Computed values

* monoclinic HfO2 in P21/c, nitrogen substituting for oxygen (NO), on the O site with 3 Hf neighbours at a mean 2.08 Å, net spin 1 μB at charge +2 and 0 μB at charge +1, in a metastable form at charge +1: HSE06 (remark: it has rearranged away from the named sites; one charge is never the lowest (negative U); the host also self-traps holes; such energies were too low in their lab check) vertical emission energy for recombination of a valence band hole with the defect in charge state +1 0.35 eV, vertical hole photoionization energy of the defect in charge state +2 3.40 eV